Simulation summary

[r2SCAN on r2SCAN+rVV10 geometries] clean Rh(111) surface, surface Rh atom (bonded to 9 Rh, and to Cl and W of the adsorbate; 0.1 Å above the adsorbate-free surface's top heavy atom; one of 2 alike) beside reacted WCl6 (split into Cl5W (on Rh) and Cl (on Rh)), 1.01 nm⁻² coverage (remark: other products may be lower): Bader charge of Rh (ground state) = 0.02 e, Bader charge of Rh (with the core hole, counting its charge) = -0.10 e